B5N3O3 (space group Ama2), temperature: 1600
functional: PET-MAD corrected by r2SCAN
max(αa, αb, αc) − min(αa, αb, αc) for 300–1600 K (MD, DFT-corrected potential): 164.7 10⁻⁶/K